Calculated properties

## Rh3Sn [P63/mmc]
GGA-PBE results
theoretical density: 11.44 g cm⁻³
cohesive energy (E_coh): 5.33 eV atom⁻¹
total DOS at the Fermi energy: 0.85 per eV per atom

## CrLaS3 [Pnma]
GGA-PBE results
enthalpy of formation: -1.4 eV atom⁻¹

## Mo2RuSe4 [P-1]
r²SCAN results
theoretical density: 6.64 g cm⁻³
E_hull (compound itself excluded from the hull): -33 meV per atom
cohesive energy (E_coh): 4.63 eV atom⁻¹

## HfThBr2Cl6 [C2]
r2SCAN+rVV10 results
enthalpy of formation: -2.1 eV atom⁻¹